Computed values

Co4Ni5 in #139; SOGGA (remark: doubtful: it includes the strain energy of another functional's geometry); ΔEf: -0.01 eV atom⁻¹
ZrTiSe4 in P2/m; vdW-DF (remark: doubtful: it includes the strain energy of another functional's geometry); ΔEf: -1.28 eV atom⁻¹
Y3Pd2Cd in P4/mmm; SG4; ΔEf: -0.67 eV atom⁻¹
Ga5Al3Bi8 in Amm2; DFT-r2SCAN; ΔEf: -0.01 eV atom⁻¹
Ti5Fe3 in Cmmm; DFT-PBEsol; ΔEf: -0.26 eV atom⁻¹
AuLi2 in #62; MS-PBEl; ΔEf: -0.46 eV atom⁻¹
In4Al3P4Sb3 in #160; DFT-HSE06 (remark: doubtful: it includes the strain energy of another functional's geometry); ΔEf: -0.31 eV atom⁻¹
Zr2Ag2Mg3Sn in #69; vdW-DF-cx (remark: doubtful: it includes the strain energy of another functional's geometry); ΔEf: -0.16 eV atom⁻¹